Crystal & Symmetry & Case & Theory & Remark & Resonance frequency for phonon scattering [THz] \\
\hline
4H-CSi & - & Fe$_{C}$, 4H, Fe_C(k), q = 0, relaxed to an off-site Fe_i–V_C-like geometry & HSE06 (partly with r2SCAN force constants) + T-matrix & not checked against measurements; from a small supercell, whose images affect the defect strongly & 4.4 \\
zinc-blende BP & F-43m & Sn on B's site, charge +1 & r2SCAN + T-matrix & not checked against measurements & 3.7 \\
cubic AsIn & F-43m & Mg$_{In}$, net charge -1 e & r2SCAN + T-matrix & not checked against measurements; the defect's scattering is probably a little low; a weak resonance can come from the cell's size; the change in the bonds probably reaches beyond the atoms calculated; the host's gap nearly or wholly closes in this functional & 2.4 \\
cubic diamond (C) & - & N$_{i}$, net charge +1 e & r2SCAN + T-matrix & not checked against measurements & 9.5 \\
rutile GeO$_2$ & - & Cl$_{O}$, net charge +1 e & HSE06 (partly with r2SCAN force constants) + T-matrix & not checked against measurements; the defect's scattering is probably a little low; a weak resonance can come from the cell's size; rough, as an atom is too loosely held to be harmonic & 2.0 \\
w-AlN & - & Ni$_{i}$, zero net charge & r2SCAN + T-matrix & not checked against measurements & 4.6 \\
diamond cubic Si & Fd-3m & Er$_{Si}$, q = -1, Er displaced from the lattice site after relaxation & PBEsol (partly with r2SCAN force constants) + T-matrix & not checked against measurements; from a small supercell, whose images affect the defect strongly; rough, as it relaxed to another structure than r2SCAN's; that move may be an artifact of one k-point; rough, as its distortion may be an artifact of one k-point & 1.1 \\
zinc-blende AlP & F-43m & Ga$_{Al}$, zero net charge & r2SCAN + T-matrix & not checked against measurements & 3.1 \\
zinc-blende AsGa & F-43m & N$_{As}$, zero net charge & PBEsol (partly with r2SCAN force constants) + T-matrix & not checked against measurements & 3.4 \\
zinc-blende GeSi & - & Bi$_{Ge}$, ordered host, defect in charge state +1 & r2SCAN + T-matrix & not checked against measurements; the real, disordered material conducts heat much less well & 2.0 \\
zinc-blende AsB & - & Sb$_{B}$, net charge +2 e & PBEsol (partly with r2SCAN force constants) + T-matrix & not checked against measurements; from a small supercell, whose images affect the defect strongly & 2.8 \\
rhombohedral GaInO$_4$Zn & R3m & S$_{O}$, ordered structure, O site coordinated by 1 Ga and 3 Zn, neutral charge state & r2SCAN + T-matrix & not checked against measurements; the real, disordered material conducts heat much less well & 2.5 \\
wurtzite InN & - & H$_{N}$, net charge +2 e & HSE06 (partly with r2SCAN force constants) + T-matrix & not checked against measurements; the defect's scattering is probably a little low; a weak resonance can come from the cell's size; rough, as an atom is too loosely held to be harmonic & 1.5 \\
wurtzite GaN & - & B$_{i}$, net charge +3 e & HSE06 (partly with r2SCAN force constants) + T-matrix & not checked against measurements; the defect's scattering is probably a little low; a weak resonance can come from the cell's size; from a small supercell, whose images affect the defect strongly & 2.2 \\
cubic AlAs & - & Zr$_{Al}$, net charge +1 e & HSE06 (partly with r2SCAN force constants) + T-matrix & not checked against measurements; the defect's scattering is probably a little low; a weak resonance can come from the cell's size & 2.0 \\
β-N$_4$Si$_3$ & - & Mn$_{Si}$, charge state -2, 5 unpaired electrons & HSE06 (partly with r2SCAN force constants) + T-matrix & not checked against measurements; the defect's scattering is probably a little low; a weak resonance can come from the cell's size; leaves out scattering by the defect's spin or reorientation; this method makes the pure crystal's conductivity far too high & 4.7 \\
GaSb-I & - & Al$_{Ga}$, zero net charge & PBEsol (partly with r2SCAN force constants) + T-matrix & not checked against measurements; the host's gap nearly or wholly closes in this functional & 2.4 \\
wurtzite OZn & P6$_3$mc & H$_{O}$, net charge +1 e & HSE06 (partly with r2SCAN force constants) + T-matrix & not checked against measurements; the defect's scattering is probably a little low; a weak resonance can come from the cell's size; rough, as an atom is too loosely held to be harmonic & 1.1 \\